Formula & Symmetry & Functional & Result & measured \\
\hline
rhombohedral BaCN$_2$ & #166 & hybrid DFT (HSE06) & formation energy per atom -0.83 eV atom⁻¹ & BaCN2 (phase not stated): formation enthalpy -266.9 kJ/mol, or -0.6916 eV/atom \\
trigonal Cu$_2$HfP$_2$ & #164 & r2SCAN, for the best-conducting or the mean polarisation & energy of the lowest-lying plasmon mode for the most conducting or the mean polarization 7.97 eV & - \\